With r²SCAN, we obtain for NbFe₇Co₂₄ (Pm3̄m, No. 221) a total magnetic moment per atom of 1.90 μB per atom.

Calculations on BaNiSi₂ (Cmcm, No. 63) with r²SCAN yield a ΔH_f of -0.37 eV/atom.

Calculations on a (100) slab of ordered Hg₀.₇₅Cd₀.₂₅Te (P4̄3m, No. 215) with r²SCAN+rVV10 yield a valence band maximum below the vacuum level of 5.36 eV.

With r²SCAN, we obtain for Ti₃Cu₄Ga₄ (Immm, No. 71) a ΔH_f of -0.33 eV/atom.

Calculations on MgPtCd (P63/mmc) with r²SCAN yield an atomic volume of 17.4 Å3/atom.

With HSEsol, we obtain for rhombohedral LaCuO₃ a ΔH_f of -2.10 eV/atom.

With r²SCAN+rVV10, we obtain for GeBrF (P2₁2₁2₁, No. 19) a crystallographic density D_x of 3.94 g/cc and a cohesive energy (E_coh) of 3.49 eV/atom.

With HSE, we obtain for CuMg₂InSe₄ (Pmn2₁, No. 31) a total magnetic moment per atom of 0.00 μB per atom.

With r²SCAN+rVV10, we obtain for a neutral missing oxygen atom (v(O)) in BaPb₃O₄ (P6̄2c, No. 190) (O-rich limit) an E_f of 3.62 eV.

With PBEsol+U+V, we obtain for Ni₂Co(PO₄)₂ (P2₁, No. 4) (element: Ni) an average U value from linear response theory of 7.85 eV, a metal–ligand Hubbard ⟨V⟩ (LR) of 0.84 eV and a d-orbital contribution to the valence band maximum from PBEsol+U+V of 11 %.

Calculations on TaV₂C (C222₁, No. 20) with r²SCAN yield a ΔH_f of -0.41 eV/atom.

Calculations on the (001) surface of EuSbO4 (P21/c) with r²SCAN+rVV10 yield a surface energy of 1.50 J/m².

Calculations on Li₂BaBi₂ (I4/mmm, No. 139) with HSEsol yield an atomic volume of 28.0 Å3/atom.

Calculations on PdCu₂ (I4/mmm, No. 139) with r²SCAN yield a ΔH_f of -0.10 eV/atom.

With r²SCAN, we obtain for a dilute Mg impurity in TiTaC₂ (P4/mmm, No. 123) a C-site substitutional solution enthalpy of Mg of 5.30 eV, a solution energy of Mg on the C site at saturation of 5.30 eV and a relaxation volume of Mg on the C site of 11.7 Å³.

Calculations on PbPtBr₆ (C2/c, No. 15) with r²SCAN+rVV10 yield a ΔH_f of -0.62 eV/atom.

With r²SCAN, we obtain for Mo₂CuAl₅ (P4/mmm, No. 123) an atomic volume of 14.5 Å3/atom.

Calculations on rhombohedral elemental antimony with r²SCAN+D4 yield a total magnetic moment per atom of 0.00 μB per atom.

With r²SCAN+rVV10, we obtain for the (10-10) surface of LaNi4B (P6/mmm) (no spin) a surface energy of 2.11 J/m².

With r²SCAN+rVV10, we obtain for Sc₅CN₄ (I4/m, No. 87) a crystallographic density D_x of 4.20 g/cc, a decomposition energy ΔE_d (compound minus competing phases) of 100 meV atom⁻¹, a cohesive energy (E_coh) of 6.63 eV/atom and a density of states at the Fermi energy of 0.28 per eV per atom.

Calculations on Li₄V₅O₁₀ (P1, No. 1) with r²SCAN+U yield a calculated E_g of 0.92 eV.

Calculations on a (011) slab of KNbN₂ (Pbca, No. 61) with r²SCAN (remark: may be polar) yield a surface energy of 1.44 J/m².

Calculations on the (210) surface of Al5Se8 (F-43m) with GGA-PBEsol (remark: perhaps lowered by a distortion) yield a surface energy of 0.26 J/m².

Calculations on Cu₂HgGeSe₂S₂ (C2, No. 5) with HSE yield an atomic volume of 21.8 Å3/atom.